Relaxed structures from a DFT study of Mg at the coincidence interface of Ru(0001) with Si-terminated 3C-SiC(111)

They can include metastable forms and reference structures, such as a clean host or a free molecule. Learned potentials proposed many of the starting structures, and made any amorphous part.

A periodic cell (C36MgRu83Si36), relaxed in r2SCAN with the first 30 atoms held:
156
Lattice="8.1126 4.6838 0 -8.1126 4.6838 0 0 0 25.0647" pbc="T T T"
Si 0.049 0.054 21.236
Si -2.673 1.611 21.236
Si 2.736 1.611 21.236
Si -5.365 3.158 21.236
Si 0.044 3.159 21.236
Si 5.453 3.158 21.236
Si -2.655 4.737 21.236
Si 2.754 4.737 21.236
Si 0.032 6.295 21.236
C 0.943 1.608 21.711
C -1.761 6.291 21.711
C 3.647 6.291 21.711
C -1.761 3.169 21.886
C 3.648 3.169 21.886
C -4.466 4.73 21.921
C 0.943 4.73 21.921
C 6.351 4.73 21.921
C 0.943 7.853 21.886
Ru -1.768 1.61 23.75
Ru 0.943 1.608 23.803
Ru -5.817 3.943 23.75
Ru -0.408 3.943 23.75
Ru 5 3.943 23.75
Ru -3.108 3.953 23.75
Ru 2.301 3.953 23.75
Ru -4.472 6.295 23.75
Ru -1.761 6.291 23.803
Ru 0.937 6.294 23.75
Ru 3.647 6.291 23.803
Ru -0.404 8.637 23.75
Ru -3.105 2.396 0.764
Ru -0.418 2.392 0.763
Ru 2.303 2.396 0.762
Ru -7.167 4.722 0.763
Ru -4.465 4.732 0.772
Ru -1.758 4.721 0.765
Ru 0.944 4.731 0.772
Ru 3.65 4.72 0.765
Ru 6.352 4.732 0.772
Ru -3.123 7.076 0.765
Ru -0.401 7.08 0.764
Ru 2.285 7.076 0.765
Ru -1.761 1.608 2.885
Ru 0.944 1.609 2.921
Ru -0.407 3.949 2.888
Ru 5.002 3.95 2.888
Ru -5.816 3.951 2.886
Ru -3.113 3.954 2.886
Ru 2.294 3.952 2.884
Ru -4.467 6.292 2.888
Ru -1.76 6.292 2.902
Ru 0.942 6.291 2.887
Ru 3.648 6.293 2.902
Ru -0.409 8.638 2.887
Ru -3.114 2.392 5.025
Ru -0.415 2.394 5.026
Ru 2.3 2.392 5.026
Ru -7.172 4.725 5.027
Ru -4.466 4.732 5.05
Ru -1.765 4.731 5.026
Ru 3.648 4.731 5.026
Ru 6.351 4.732 5.05
Ru -3.112 7.077 5.025
Ru -0.408 7.071 5.025
Ru 2.293 7.073 5.025
Ru 0.942 4.731 5.05
Ru -1.759 1.611 7.16
Ru 0.943 1.61 7.168
Ru -3.119 3.947 7.179
Ru -5.816 3.955 7.16
Ru -0.415 3.96 7.166
Ru 2.294 3.95 7.159
Ru 5 3.961 7.18
Ru -4.455 6.298 7.167
Ru -1.761 6.294 7.178
Ru 0.951 6.292 7.179
Ru 3.647 6.294 7.175
Ru -0.411 8.625 7.167
Ru -0.395 2.394 9.244
Ru 2.289 2.378 9.244
Ru -7.177 4.744 9.244
Ru -3.124 2.393 9.277
Ru -4.479 4.749 9.296
Ru -1.78 4.741 9.285
Ru 0.938 4.714 9.296
Ru 3.654 4.741 9.279
Ru 6.374 4.74 9.296
Ru -3.096 7.088 9.285
Ru -0.407 7.055 9.284
Ru 2.299 7.067 9.278
Ru -1.838 1.625 11.344
Ru -5.79 3.88 11.344
Ru 2.345 4.011 11.344
Ru -0.401 3.924 11.37
Ru 5.028 3.927 11.357
Ru -3.104 3.988 11.357
Ru -4.493 6.303 11.37
Ru 0.907 6.285 11.358
Ru 3.646 6.293 11.436
Ru -0.39 8.654 11.37
Ru -1.762 6.293 11.465
Mg 0.942 1.608 11.671
Si -2.607 1.602 13.674
Si -5.394 3.217 13.675
Si -0.001 3.241 13.693
Si 5.425 3.218 13.674
Si -2.696 4.681 13.674
Si 2.714 4.68 13.674
Si -5.282 6.287 13.693
Si 0.098 6.283 13.674
Si -0.003 9.339 13.692
C 0.942 1.605 14.22
C -1.762 6.289 14.218
C 3.646 6.289 14.223
C -1.77 3.17 14.381
C 3.654 3.172 14.381
C -4.463 4.723 14.388
C 0.945 4.733 14.389
C 6.344 4.727 14.388
C 0.943 7.842 14.381
Si 0.942 1.606 16.167
Si -1.765 3.167 16.241
Si 3.648 3.17 16.24
Si -4.466 4.725 16.244
Si 0.945 4.73 16.244
Si 6.348 4.73 16.243
Si -1.762 6.29 16.178
Si 3.647 6.29 16.179
Si 0.944 7.848 16.241
C -0.847 1.608 16.836
C -3.572 3.153 16.841
C 1.839 3.155 16.836
C -6.277 4.739 16.836
C -0.868 4.741 16.836
C 4.54 4.742 16.841
C -3.55 6.29 16.836
C 1.859 6.291 16.841
C -0.867 7.838 16.836
Si -0.85 1.608 18.722
Si -3.569 3.158 18.726
Si 1.84 3.159 18.722
Si -6.274 4.738 18.722
Si -0.866 4.738 18.724
Si 4.542 4.738 18.726
Si -3.554 6.291 18.724
Si 1.855 6.291 18.726
Si -0.865 7.843 18.724
C 0.029 0.031 19.339
C -2.643 1.605 19.341
C 2.764 1.604 19.339
C -5.375 3.186 19.341
C 0.034 3.186 19.339
C 5.442 3.185 19.34
C -2.674 4.714 19.34
C 2.734 4.714 19.341
C 0.06 6.288 19.34

A periodic cell (C36MgRu83Si36), relaxed in r2SCAN with the first 30 atoms held:
156
Lattice="8.1126 4.6838 0 -8.1126 4.6838 0 0 0 25.0647" pbc="T T T"
Si 0.049 0.054 21.236
Si -2.673 1.611 21.236
Si 2.736 1.611 21.236
Si -5.365 3.158 21.236
Si 0.044 3.159 21.236
Si 5.453 3.158 21.236
Si -2.655 4.737 21.236
Si 2.754 4.737 21.236
Si 0.032 6.295 21.236
C 0.943 1.608 21.711
C -1.761 6.291 21.711
C 3.647 6.291 21.711
C -1.761 3.169 21.886
C 3.648 3.169 21.886
C -4.466 4.73 21.921
C 0.943 4.73 21.921
C 6.351 4.73 21.921
C 0.943 7.853 21.886
Ru -1.768 1.61 23.75
Ru 0.943 1.608 23.803
Ru -5.817 3.943 23.75
Ru -0.408 3.943 23.75
Ru 5 3.943 23.75
Ru -3.108 3.953 23.75
Ru 2.301 3.953 23.75
Ru -4.472 6.295 23.75
Ru -1.761 6.291 23.803
Ru 0.937 6.294 23.75
Ru 3.647 6.291 23.803
Ru -0.404 8.637 23.75
Ru -3.108 2.402 0.768
Ru -0.423 2.399 0.762
Ru 2.3 2.402 0.766
Ru -7.171 4.724 0.765
Ru -4.469 4.737 0.772
Ru -1.761 4.723 0.764
Ru 0.937 4.735 0.769
Ru 3.647 4.725 0.767
Ru 6.348 4.736 0.772
Ru -3.127 7.082 0.767
Ru -0.404 7.085 0.768
Ru 2.282 7.082 0.767
Ru -1.769 1.62 2.887
Ru 0.936 1.621 2.907
Ru -5.825 3.963 2.891
Ru -3.12 3.964 2.89
Ru -0.416 3.961 2.911
Ru 2.287 3.964 2.887
Ru 4.993 3.961 2.893
Ru -4.475 6.304 2.891
Ru -1.767 6.304 2.903
Ru 0.935 6.302 2.89
Ru 3.642 6.306 2.906
Ru -0.416 8.647 2.892
Ru -3.123 2.41 5.047
Ru -0.425 2.409 5.03
Ru 2.284 2.409 5.043
Ru -7.183 4.746 5.029
Ru -1.777 4.746 5.031
Ru 3.637 4.747 5.031
Ru 6.337 4.748 5.049
Ru 0.93 4.752 5.05
Ru -3.129 7.096 5.032
Ru -0.419 7.094 5.044
Ru 2.281 7.098 5.03
Ru -4.482 4.752 5.052
Ru -1.772 1.643 7.167
Ru 0.928 1.638 7.174
Ru -5.844 3.985 7.181
Ru -3.136 3.973 7.171
Ru -0.431 3.978 7.187
Ru 2.284 3.964 7.163
Ru 4.978 3.977 7.182
Ru -4.484 6.335 7.188
Ru -1.777 6.326 7.167
Ru 0.933 6.333 7.168
Ru 3.635 6.322 7.188
Ru -0.422 8.65 7.189
Ru 0.932 4.772 9.244
Ru -3.123 2.424 9.306
Ru -0.411 2.413 9.265
Ru 2.226 2.421 9.324
Ru -7.201 4.794 9.298
Ru -4.5 4.778 9.272
Ru -1.798 4.777 9.257
Ru 3.622 4.777 9.281
Ru 6.336 4.764 9.262
Ru -3.115 7.108 9.307
Ru -0.438 7.081 9.321
Ru 2.293 7.114 9.29
Ru -1.831 1.587 11.345
Ru -3.179 4.024 11.35
Ru 2.338 4.039 11.346
Ru 4.993 3.971 11.343
Ru -4.525 6.327 11.344
Ru -5.818 3.954 11.357
Mg -0.454 4.023 11.437
Ru 0.914 6.357 11.356
Ru -0.418 8.711 11.351
Ru 3.64 6.349 11.474
Ru -1.812 6.388 11.505
Ru 0.914 1.7 11.791
Si -2.592 1.562 13.65
Si -5.371 3.189 13.656
Si 5.437 3.197 13.657
Si -2.674 4.66 13.651
Si 2.742 4.651 13.651
Si -5.257 6.245 13.674
Si 0.118 6.257 13.655
Si 0.026 9.299 13.672
Si 0.099 3.079 13.802
C -1.743 6.264 14.209
C 3.667 6.259 14.216
C 1.001 1.508 14.255
C -1.719 3.133 14.337
C 3.667 3.141 14.368
C -4.433 4.688 14.38
C 0.955 4.673 14.356
C 6.368 4.699 14.375
C 0.968 7.806 14.373
Si 0.972 1.56 16.205
Si -1.742 3.146 16.222
Si 3.665 3.145 16.228
Si -4.442 4.701 16.236
Si 0.955 4.7 16.23
Si 6.365 4.703 16.232
Si -1.748 6.272 16.166
Si 3.663 6.266 16.167
Si 0.96 7.82 16.232
C -0.827 1.584 16.825
C -3.548 3.129 16.825
C 1.853 3.128 16.828
C -6.252 4.704 16.841
C -0.855 4.72 16.822
C 4.555 4.719 16.829
C -3.535 6.269 16.829
C 1.873 6.261 16.825
C -0.851 7.817 16.829
Si -0.841 1.594 18.721
Si -3.555 3.144 18.719
Si 1.85 3.145 18.722
Si -6.261 4.719 18.728
Si -0.857 4.725 18.718
Si 4.552 4.724 18.72
Si -3.544 6.278 18.72
Si 1.863 6.273 18.719
Si -0.856 7.829 18.72
C -2.635 1.592 19.335
C -5.363 3.169 19.334
C 0.042 3.174 19.333
C 5.451 3.174 19.334
C -8.073 4.702 19.335
C -2.666 4.702 19.334
C 2.743 4.701 19.335
C -5.339 6.275 19.336
C 0.068 6.276 19.334

A periodic cell (C36MgRu83Si36), relaxed in r2SCAN with the first 30 atoms held:
156
Lattice="8.1126 4.6838 0 -8.1126 4.6838 0 0 0 25.0647" pbc="T T T"
Si 0.049 0.054 21.236
Si -2.673 1.611 21.236
Si 2.736 1.611 21.236
Si -5.365 3.158 21.236
Si 0.044 3.159 21.236
Si 5.453 3.158 21.236
Si -2.655 4.737 21.236
Si 2.754 4.737 21.236
Si 0.032 6.295 21.236
C 0.943 1.608 21.711
C -1.761 6.291 21.711
C 3.647 6.291 21.711
C -1.761 3.169 21.886
C 3.648 3.169 21.886
C -4.466 4.73 21.921
C 0.943 4.73 21.921
C 6.351 4.73 21.921
C 0.943 7.853 21.886
Ru -1.768 1.61 23.75
Ru 0.943 1.608 23.803
Ru -5.817 3.943 23.75
Ru -0.408 3.943 23.75
Ru 5 3.943 23.75
Ru -3.108 3.953 23.75
Ru 2.301 3.953 23.75
Ru -4.472 6.295 23.75
Ru -1.761 6.291 23.803
Ru 0.937 6.294 23.75
Ru 3.647 6.291 23.803
Ru -0.404 8.637 23.75
Ru -3.101 2.399 0.765
Ru -0.417 2.396 0.774
Ru 2.307 2.399 0.763
Ru -7.164 4.722 0.765
Ru -4.46 4.733 0.772
Ru -1.756 4.721 0.766
Ru 0.947 4.732 0.77
Ru 3.652 4.721 0.768
Ru 6.357 4.734 0.77
Ru -3.119 7.079 0.769
Ru -0.397 7.084 0.767
Ru 2.288 7.078 0.77
Ru -1.757 1.612 2.898
Ru 0.951 1.613 2.911
Ru -5.809 3.954 2.893
Ru -3.105 3.956 2.902
Ru -0.402 3.957 2.898
Ru 2.3 3.956 2.901
Ru 5.005 3.954 2.892
Ru -4.458 6.297 2.891
Ru -1.755 6.299 2.907
Ru 0.948 6.298 2.891
Ru 3.653 6.298 2.906
Ru -0.402 8.643 2.903
Ru -3.109 2.4 5.031
Ru 2.318 2.401 5.028
Ru -7.159 4.725 5.03
Ru -1.76 4.742 5.03
Ru 0.96 4.746 5.041
Ru 3.654 4.734 5.039
Ru 6.36 4.731 5.042
Ru -3.105 7.084 5.035
Ru -0.396 7.085 5.039
Ru 2.304 7.083 5.035
Ru -0.399 2.399 5.057
Ru -4.455 4.738 5.061
Ru -1.752 1.619 7.132
Ru 0.965 1.617 7.125
Ru -0.402 3.975 7.131
Ru -3.093 3.945 7.19
Ru 2.3 3.949 7.193
Ru -5.81 3.962 7.183
Ru 5.008 3.97 7.186
Ru -4.443 6.31 7.179
Ru -1.746 6.311 7.182
Ru 0.961 6.308 7.186
Ru 3.661 6.302 7.189
Ru -0.397 8.649 7.199
Ru -3.114 2.393 9.327
Mg -0.352 2.39 9.322
Ru 2.328 2.385 9.308
Ru -7.153 4.738 9.314
Ru -4.452 4.746 9.286
Ru 6.36 4.734 9.322
Ru -1.772 4.767 9.304
Ru 0.966 4.75 9.307
Ru 3.657 4.751 9.302
Ru -3.087 7.09 9.304
Ru -0.398 7.068 9.309
Ru 2.323 7.09 9.303
Ru -1.726 1.649 11.442
Ru -5.774 3.937 11.361
Ru -0.39 3.944 11.397
Ru 5.035 3.936 11.367
Ru -3.091 4.002 11.354
Ru 2.326 3.989 11.354
Ru -4.459 6.298 11.358
Ru 0.937 6.297 11.367
Ru -0.375 8.669 11.355
Ru -1.738 6.288 11.485
Ru 3.667 6.291 11.486
Ru 1.017 1.571 11.704
Si -2.634 1.581 13.682
Si -5.398 3.205 13.665
Si 0.013 3.209 13.681
Si 5.42 3.203 13.666
Si -2.698 4.671 13.661
Si 2.702 4.668 13.664
Si -5.31 6.277 13.673
Si 0.094 6.271 13.666
Si 0.001 9.35 13.673
C 0.936 1.597 14.219
C -1.765 6.278 14.216
C 3.634 6.277 14.216
C -1.771 3.15 14.359
C 3.643 3.158 14.365
C -4.471 4.717 14.371
C 0.937 4.719 14.382
C 6.341 4.718 14.375
C 0.938 7.84 14.365
Si 0.94 1.599 16.175
Si -1.766 3.158 16.229
Si 3.644 3.16 16.229
Si -4.469 4.722 16.231
Si 0.938 4.721 16.236
Si 6.346 4.721 16.235
Si -1.764 6.283 16.171
Si 3.641 6.282 16.175
Si 0.939 7.844 16.229
C -0.849 1.6 16.828
C -3.574 3.148 16.828
C 1.835 3.147 16.829
C -6.28 4.734 16.827
C -0.873 4.732 16.828
C 4.536 4.734 16.83
C -3.553 6.284 16.828
C 1.853 6.285 16.83
C -0.869 7.832 16.829
Si -0.852 1.604 18.721
Si -3.571 3.156 18.72
Si 1.838 3.155 18.721
Si -6.276 4.734 18.72
Si -0.869 4.733 18.72
Si 4.54 4.734 18.721
Si -3.556 6.287 18.72
Si 1.852 6.288 18.721
Si -0.867 7.839 18.72
C 0.028 0.028 19.336
C -2.646 1.602 19.335
C 2.763 1.601 19.335
C -5.376 3.183 19.335
C 0.033 3.183 19.335
C 5.441 3.182 19.335
C -2.676 4.711 19.336
C 2.732 4.711 19.336
C 0.058 6.285 19.335

A periodic cell (C36MgRu83Si36), relaxed in r2SCAN with the first 30 atoms held:
156
Lattice="8.1126 4.6838 0 -8.1126 4.6838 0 0 0 25.0647" pbc="T T T"
Si 0.049 0.054 21.236
Si -2.673 1.611 21.236
Si 2.736 1.611 21.236
Si -5.365 3.158 21.236
Si 0.044 3.159 21.236
Si 5.453 3.158 21.236
Si -2.655 4.737 21.236
Si 2.754 4.737 21.236
Si 0.032 6.295 21.236
C 0.943 1.608 21.711
C -1.761 6.291 21.711
C 3.647 6.291 21.711
C -1.761 3.169 21.886
C 3.648 3.169 21.886
C -4.466 4.73 21.921
C 0.943 4.73 21.921
C 6.351 4.73 21.921
C 0.943 7.853 21.886
Ru -1.768 1.61 23.75
Ru 0.943 1.608 23.803
Ru -5.817 3.943 23.75
Ru -0.408 3.943 23.75
Ru 5 3.943 23.75
Ru -3.108 3.953 23.75
Ru 2.301 3.953 23.75
Ru -4.472 6.295 23.75
Ru -1.761 6.291 23.803
Ru 0.937 6.294 23.75
Ru 3.647 6.291 23.803
Ru -0.404 8.637 23.75
Ru -3.106 2.396 0.763
Ru -0.418 2.392 0.768
Ru 2.304 2.395 0.764
Ru -7.166 4.721 0.764
Ru -4.465 4.731 0.78
Ru -1.759 4.72 0.764
Ru 0.944 4.731 0.774
Ru 3.65 4.72 0.769
Ru 6.352 4.731 0.774
Ru -3.122 7.074 0.763
Ru -0.4 7.079 0.767
Ru 2.287 7.076 0.764
Ru -1.76 1.606 2.89
Ru 0.945 1.607 2.916
Ru -5.818 3.948 2.898
Ru -3.11 3.95 2.896
Ru -0.407 3.949 2.893
Ru 5.001 3.95 2.891
Ru 2.295 3.952 2.892
Ru -4.465 6.293 2.897
Ru -1.762 6.29 2.916
Ru 0.943 6.29 2.892
Ru 3.648 6.293 2.916
Ru -0.41 8.634 2.889
Ru -3.109 2.377 5.025
Ru -0.409 2.39 5.042
Ru 2.289 2.397 5.027
Ru -7.182 4.731 5.026
Ru -1.751 4.73 5.028
Ru 3.645 4.728 5.043
Ru 6.351 4.729 5.048
Ru -3.107 7.081 5.026
Ru -0.407 7.071 5.041
Ru 2.29 7.062 5.027
Ru -4.466 4.73 5.064
Ru 0.943 4.73 5.053
Ru -5.838 3.946 7.118
Ru -3.098 3.932 7.117
Ru -4.456 6.313 7.117
Ru -1.748 1.61 7.178
Ru 0.953 1.606 7.197
Ru 2.297 3.942 7.189
Ru -0.413 3.953 7.19
Ru 4.993 3.96 7.178
Ru -1.767 6.284 7.198
Ru 0.95 6.296 7.189
Ru 3.645 6.3 7.197
Ru -0.413 8.621 7.178
Mg -4.464 4.731 9.216
Ru -3.105 2.353 9.312
Ru -0.403 2.394 9.312
Ru 2.285 2.383 9.328
Ru -7.204 4.74 9.312
Ru -1.76 4.741 9.329
Ru 0.945 4.732 9.294
Ru 3.64 4.732 9.311
Ru 6.353 4.731 9.292
Ru -3.086 7.098 9.312
Ru -0.408 7.064 9.311
Ru 2.305 7.065 9.329
Ru -1.799 1.592 11.367
Ru -0.377 3.934 11.369
Ru 5.036 3.926 11.366
Ru -5.735 3.954 11.387
Ru -3.154 4.014 11.388
Ru 2.295 3.983 11.369
Ru -4.504 6.225 11.387
Ru 0.914 6.274 11.37
Ru -0.405 8.674 11.367
Ru 0.94 1.618 11.499
Ru -1.75 6.289 11.499
Ru 3.642 6.282 11.498
Si -2.607 1.6 13.672
Si 2.797 1.617 13.673
Si -5.402 3.207 13.673
Si 0.021 3.218 13.672
Si 5.425 3.219 13.672
Si -8.105 4.682 13.672
Si -2.68 4.678 13.674
Si 2.711 4.686 13.672
Si 0.095 6.282 13.672
C 0.942 1.606 14.218
C -1.762 6.29 14.218
C 3.646 6.29 14.218
C -1.758 3.166 14.367
C 3.646 3.172 14.367
C -4.466 4.729 14.368
C 0.942 4.729 14.382
C 6.351 4.729 14.382
C 0.939 7.848 14.367
Si 0.942 1.606 16.175
Si -1.759 3.167 16.23
Si 3.646 3.17 16.229
Si -4.466 4.729 16.232
Si 0.942 4.729 16.238
Si 6.351 4.729 16.238
Si -1.762 6.291 16.175
Si 3.647 6.29 16.175
Si 0.941 7.85 16.229
C -0.846 1.608 16.832
C -3.57 3.156 16.829
C 1.838 3.155 16.832
C -6.277 4.74 16.829
C -0.869 4.741 16.832
C 4.54 4.741 16.832
C -3.551 6.292 16.829
C 1.858 6.292 16.831
C -0.866 7.839 16.832
Si -0.85 1.608 18.721
Si -3.569 3.16 18.72
Si 1.84 3.159 18.722
Si -6.274 4.738 18.72
Si -0.866 4.738 18.722
Si 4.543 4.738 18.722
Si -3.555 6.292 18.72
Si 1.855 6.292 18.721
Si -0.865 7.843 18.721
C 0.03 0.031 19.336
C -2.644 1.605 19.336
C 2.765 1.604 19.336
C -5.374 3.186 19.336
C 0.034 3.186 19.337
C 5.442 3.186 19.336
C -2.675 4.715 19.336
C 2.734 4.714 19.337
C 0.061 6.289 19.337

A slab (C36MgRu84Si36, net moment 4.8 μB), relaxed in r2SCAN with the first 30 atoms held:
157
Lattice="8.1126 4.6838 0 -8.1126 4.6838 0 0 0 35.72" pbc="T T F"
Si 0.049 0.054 14.022
Si -2.673 1.611 14.022
Si 2.736 1.611 14.022
Si -5.365 3.158 14.022
Si 0.044 3.159 14.022
Si 5.453 3.158 14.022
Si -2.655 4.737 14.022
Si 2.754 4.737 14.022
Si 0.032 6.295 14.022
C 0.943 1.608 14.496
C -1.761 6.291 14.496
C 3.647 6.291 14.496
C -1.761 3.169 14.671
C 3.648 3.169 14.671
C -4.466 4.73 14.707
C 0.943 4.73 14.707
C 6.351 4.73 14.707
C 0.943 7.853 14.671
Ru -1.768 1.61 16.535
Ru -5.817 3.943 16.535
Ru -0.408 3.943 16.535
Ru 5 3.943 16.535
Ru -3.108 3.953 16.535
Ru 2.301 3.953 16.535
Ru -4.472 6.295 16.535
Ru 0.937 6.294 16.535
Ru -0.404 8.637 16.535
Ru 0.943 1.608 16.589
Ru -1.761 6.291 16.589
Ru 3.647 6.291 16.589
Mg 3.634 3.146 4.474
Si 2.764 1.638 6.393
Si 5.403 3.192 6.384
Si 2.787 4.699 6.384
Si 0.022 0.073 6.504
Si -2.667 1.597 6.504
Si -5.334 3.167 6.505
Si 0.042 3.151 6.497
Si -2.68 4.72 6.497
Si 0.036 6.281 6.823
C 0.951 1.606 7.086
C -1.762 3.168 7.082
C -4.471 4.736 7.093
C 0.95 4.73 7.059
C 6.347 4.726 7.091
C -1.765 6.297 7.052
C 3.646 6.285 7.085
C 0.942 7.851 7.056
C 3.647 3.168 7.171
Si 0.943 1.611 8.978
Si -1.764 3.164 8.996
Si 3.649 3.173 8.993
Si -4.462 4.732 8.985
Si 0.951 4.721 9.011
Si 6.343 4.733 8.988
Si -1.773 6.294 9.004
Si 3.654 6.285 8.98
Si 0.946 7.858 9.019
C -0.856 1.608 9.605
C -3.566 3.165 9.604
C 1.84 3.163 9.613
C -6.269 4.735 9.6
C -0.863 4.733 9.604
C 4.548 4.736 9.618
C -3.561 6.288 9.613
C 1.851 6.291 9.604
C -0.863 7.851 9.604
Si -0.858 1.609 11.502
Si -3.564 3.165 11.502
Si 1.839 3.167 11.506
Si -6.27 4.733 11.504
Si -0.863 4.731 11.508
Si 4.549 4.737 11.505
Si -3.558 6.289 11.507
Si 1.85 6.291 11.508
Si -0.863 7.851 11.508
C 0.032 0.034 12.114
C -2.646 1.607 12.119
C 2.761 1.605 12.112
C -5.372 3.184 12.114
C 0.034 3.184 12.118
C 5.444 3.183 12.117
C -2.672 4.716 12.119
C 2.736 4.717 12.117
C 0.057 6.289 12.114
Ru -3.107 2.393 18.617
Ru -0.423 2.39 18.618
Ru 2.301 2.394 18.617
Ru -7.17 4.717 18.618
Ru -4.469 4.729 18.62
Ru -1.762 4.716 18.618
Ru 0.94 4.729 18.621
Ru 3.646 4.716 18.618
Ru 6.348 4.728 18.62
Ru -3.127 7.074 18.618
Ru -0.403 7.077 18.617
Ru 2.281 7.074 18.618
Ru -1.768 1.603 20.745
Ru -5.826 3.944 20.746
Ru -3.121 3.944 20.745
Ru -0.418 3.945 20.746
Ru 2.288 3.945 20.745
Ru 4.991 3.944 20.746
Ru -4.472 6.287 20.745
Ru 0.936 6.287 20.745
Ru -0.417 8.628 20.745
Ru 0.935 1.603 20.759
Ru -1.769 6.286 20.759
Ru 3.639 6.286 20.759
Ru -3.122 2.382 22.89
Ru -0.424 2.383 22.89
Ru 2.286 2.382 22.889
Ru -7.182 4.719 22.89
Ru -4.478 4.722 22.895
Ru -1.774 4.719 22.89
Ru 0.931 4.722 22.895
Ru 3.635 4.719 22.89
Ru 6.339 4.722 22.895
Ru -3.128 7.066 22.89
Ru -0.418 7.066 22.889
Ru 2.28 7.066 22.89
Ru -1.776 1.599 25.027
Ru 0.928 1.598 25.026
Ru -5.833 3.94 25.027
Ru -3.127 3.94 25.027
Ru -0.425 3.94 25.027
Ru 2.281 3.94 25.027
Ru 4.984 3.94 25.027
Ru -4.48 6.283 25.027
Ru -1.776 6.282 25.026
Ru 0.928 6.283 25.027
Ru 3.632 6.282 25.026
Ru -0.423 8.624 25.027
Ru -3.129 2.379 27.162
Ru -0.424 2.379 27.163
Ru 2.279 2.379 27.162
Ru -7.185 4.721 27.163
Ru -4.48 4.721 27.165
Ru -1.777 4.721 27.163
Ru 0.928 4.721 27.165
Ru 3.632 4.721 27.163
Ru 6.336 4.721 27.165
Ru -3.128 7.063 27.163
Ru -0.425 7.062 27.162
Ru 2.28 7.063 27.163
Ru -1.777 1.599 29.208
Ru 0.926 1.598 29.211
Ru -5.834 3.94 29.208
Ru -3.129 3.939 29.208
Ru -0.426 3.94 29.208
Ru 2.279 3.939 29.208
Ru 4.982 3.94 29.208
Ru -4.481 6.282 29.208
Ru -1.778 6.282 29.211
Ru 0.927 6.282 29.208
Ru 3.63 6.282 29.211
Ru -0.425 8.623 29.208
